DFT results

Mg3Zn4Cd2Se9 [Cm] by SCAN (remark: doubtful: it includes the strain energy of another functional's geometry) -> mixing energy relative to MgCd<sub>2</sub>Se<sub>3</sub> and MgZn<sub>2</sub>Se<sub>3</sub> in the P3m1 structure -0.291 meV per atom